With PBE0, we obtain for trigonal chromium nitride (Cr₂N) (space group P3̄1m, #162) (remark: in its own antiferromagnetic order) a magnetic moment of 0.0 μB per atom.
Calculations on hexagonal lutetium cobalt boride (LuCo₃B₂) (space group P6/mmm, #191) with r2SCAN+rVV10 yield a magnetic moment of 0.0 μB per atom.